Simulation summary

BiVTe4 (P2/m, monoclinic), -3.6% biaxial strain in the (001) plane / PBE / DOS near EF (about ±0.2 eV) 0.523 states/eV per atom / spin polarization near the Fermi level 31.82 % / maximum local spin moment 1.065 μ_B